According to N12, a Sb substitutional on Sn (SbSn) in antiperovskite Ca<sub>3</sub>SnO (Pm-3m) (on 1 of 8 sublattice sites) has a calculated E<sub>gap</sub> (HOMO-LUMO) of 0.000 eV.
At the SCAN+rVV10 level, sodium bismuthide (P-3c1) shows a calculated E<sub>gap</sub> (HOMO-LUMO) of 0.046 eV.
At the HISS level, a neutral missing Sn atom (VSn) in C1 Ge2 Sn1 (P-6m2) (32-site supercell) (remark: doubtful: the moment doesn't fit the electron count, so bands are partly filled on this k-mesh) shows a calculated E<sub>gap</sub> (HOMO-LUMO) of 0.000 eV, a net magnetic moment of the simulation cell (spin only) of 1.5 μB and a maximum local spin moment of 0.364 μB.
According to HISS, kesterite CZTSe (I-4) has a calculated E<sub>gap</sub> (HOMO-LUMO) of 1.413 eV.
At the HSE06 level, an isolated sheet of Ag1 Ga2 S5 Sb1 shows a calculated E<sub>gap</sub> (HOMO-LUMO) of 0.095 eV.
According to PBE0, Cd4 Hg3 S6 Se1 (R3m) has a calculated E<sub>gap</sub> (HOMO-LUMO) of 1.295 eV.
According to r2SCAN50, a Bi substitutional on P (BiP) (site 2 of 2) in ordered NbAs<sub>0.5</sub>P<sub>0.5</sub> (C2) (on 1 of 9 sublattice sites) has a calculated E<sub>gap</sub> (HOMO-LUMO) of 0.062 eV.
According to PBE0, a neutral native Ti interstitial (Ti<sub>i</sub>) in Ca1 Mg2 O7 Ti2 (Imm2) (24-site supercell) (remark: doubtful: the moment doesn't fit the electron count, so bands are partly filled on this k-mesh) has a calculated E<sub>gap</sub> (HOMO-LUMO) of 0.000 eV, a net magnetic moment of the simulation cell (spin only) of 3 μB and a maximum local spin moment of 0.814 μB.
At the DD-r2SCANH level, a neutral missing Br atom (VBr) in Bi1 Br6 Cs1 Sr1 (P312) (27-site supercell) shows a calculated E<sub>gap</sub> (HOMO-LUMO) of 3.608 eV, a net magnetic moment of the simulation cell (spin only) of 1 μB and a maximum local spin moment of 0.454 μB.
According to evGW@r2SCAN, a neutral Cl-on-Li antisite in RbLiCl2 (Cmcm) (48-atom cell) has a calculated E<sub>gap</sub> (HOMO-LUMO) of 6.241 eV.
According to optB88-vdW, a neutral interstitial Cu atom (Cu<sub>i</sub>) in Hf1 S1 Te1 (P2<sub>1</sub>/m) (24-site supercell) has a calculated E<sub>gap</sub> (HOMO-LUMO) of 0.000 eV.
According to WC, a neutral missing N atom (VN) (site 1 of 2) in Al2 N1 P1 (P3m1) (32-site supercell) (remark: doubtful: the moment doesn't fit the electron count, so bands are partly filled on this k-mesh) has a calculated E<sub>gap</sub> (HOMO-LUMO) of 0.000 eV.
At the DD-RSH-CAM level, a neutral native F interstitial (F<sub>i</sub>) in F2 O6 P2 Zr1 (P-3) (33-site supercell) shows a calculated E<sub>gap</sub> (HOMO-LUMO) of 1.582 eV and a maximum local spin moment of 0.246 μB.
According to PBEsol, Cd substituting for Hg in Ag2HgSnTe4 (I-42m) (1 in 4) has a calculated E<sub>gap</sub> (HOMO-LUMO) of 0.000 eV.
According to HSE06, a neutral As antisite on the Se site (AsSe) in a sheet of As2 Se1 Te2 (60-site supercell) has a calculated E<sub>gap</sub> (HOMO-LUMO) of 0.000 eV.
According to r2SCAN+rVV10, Zn substituting for Pb in pyrite-type PbO2 (Pa-3) (25% Zn) has a calculated E<sub>gap</sub> (HOMO-LUMO) of 0.000 eV.
At the HSE06 level, an As substitutional on Ge (AsGe) in stannite copper cadmium germanium selenide (on 1 of 5 sublattice sites) shows a calculated E<sub>gap</sub> (HOMO-LUMO) of 0.227 eV, a net magnetic moment of the simulation cell (spin only) of 0.999 μB and a maximum local spin moment of 0.119 μB.
At the DD-r2SCANH level, a neutral missing N atom (VN) (2-fold site) in H1 N2 P1 (P2<sub>1</sub>2<sub>1</sub>2<sub>1</sub>) (32-site supercell) shows a calculated E<sub>gap</sub> (HOMO-LUMO) of 3.113 eV, a net magnetic moment of the simulation cell (spin only) of 1 μB and a maximum local spin moment of 0.238 μB.
At the PBEsol level, a neutral Sn vacancy in LiSnAs (R-3m) (24-atom cell) shows a calculated E<sub>gap</sub> (HOMO-LUMO) of 0.000 eV.
At the DD-r2SCANH level, a Sn substitutional on Ga (SnGa) in Ga1 Ir1 Ti1 Zn1 (F-43m) (on 1 of 8 sublattice sites) shows a calculated E<sub>gap</sub> (HOMO-LUMO) of 0.000 eV.
According to LDA, a neutral missing Zr atom (VZr) (next to 3 S and 3 Se) in S5 Se5 Sn3 Zr2 (P3m1) (45-site supercell) has a calculated E<sub>gap</sub> (HOMO-LUMO) of 0.195 eV.
At the GFN1-xTB (tight binding) level, a neutral Ge antisite on the Sn site (GeSn) in Ge9 Si2 Sn1 (P-4m2) (48-site supercell) shows a calculated E<sub>gap</sub> (HOMO-LUMO) of 0.000 eV.
At the HSE06 level, a neutral In-on-Y antisite in Y3In3ZrTe8 (R-3m) (30-atom cell) shows a calculated E<sub>gap</sub> (HOMO-LUMO) of 0.000 eV.
At the DD-RSH-CAM level, a Zn substitutional on Ga (ZnGa) in Al1 Ga1 N4 Sc2 (Pm) (on 1 of 4 sublattice sites) shows a calculated E<sub>gap</sub> (HOMO-LUMO) of 2.295 eV, a net magnetic moment of the simulation cell (spin only) of 1 μB and a maximum local spin moment of 0.625 μB.
At the PBEsol level, a neutral missing Cl atom (VCl) (site 3 of 3) in Cl3 Cr1 Rb1 (C2/c) (40-site supercell) (remark: not the ground state) shows a calculated E<sub>gap</sub> (HOMO-LUMO) of 0.000 eV.
At the PBEsol level, Nb substituting for Hg in beta-HgS (F-43m) (1 in 16) (remark: doubtful: the moment doesn't fit the electron count, so bands are partly filled on this k-mesh) shows a calculated E<sub>gap</sub> (HOMO-LUMO) of 0.000 eV.
According to rVV10, Sn substituting for Bi (site 4 of 4) in Bi8Te3 (C2/m) (1 in 24) has a calculated E<sub>gap</sub> (HOMO-LUMO) of 0.000 eV.
At the WC level, CdZnO2 (P3m1) shows a calculated E<sub>gap</sub> (HOMO-LUMO) of 0.000 eV.
According to TPSS, Ag1 Ba1 In1 P2 (C2/m) has a calculated E<sub>gap</sub> (HOMO-LUMO) of 0.139 eV.
At the TASK level, a Zr substitutional on Cu (ZrCu) in stannite Cu<sub>2</sub>HgSnSe<sub>4</sub> (x_Zr = 10%) shows a calculated E<sub>gap</sub> (HOMO-LUMO) of 0.000 eV.
According to HSE06, a vanadium substitutional on Sn in Ga2 N4 Sn1 Zn1 (Pmm2) (on 1 of 4 sublattice sites) has a calculated E<sub>gap</sub> (HOMO-LUMO) of 1.328 eV, a net magnetic moment of the simulation cell (spin only) of 1 μB and a maximum local spin moment of 0.844 μB.
According to PBEsol, a Pb substitutional on Cu (PbCu) in stannite copper zinc germanium sulfide (I-42m) (on 1 of 8 sublattice sites) has a calculated E<sub>gap</sub> (HOMO-LUMO) of 0.000 eV and a calculated max. energy gap near E<sub>F</sub> of 0.243 eV. In the lab, undoped Cu2ZnGeS4 (stannite, I-42m) shows a band gap of 2.25 eV (300 K, direct).